## ordered YTa<sub>0.5</sub>Nb<sub>0.5</sub>Si [P-4m2]
r2SCAN results
mean atomic volume: 20.8 A^3/atom

## Ba<sub>2</sub>MgS<sub>2</sub>Br<sub>2</sub> [I4/mmm], (001)-plane biaxial strain: +3.6%
SevenNet-0 (machine-learned potential) results
mean atomic volume: 32.1 A^3/atom

## Ir<sub>6</sub>Pt [C2/m]
MACE-MPA-0 (machine-learned potential) results
mean atomic volume: 14.5 A^3/atom

## In<sub>5</sub>GaP<sub>4</sub>Sb<sub>2</sub> [Pm]
r2SCAN results
mean atomic volume: 27.7 A^3/atom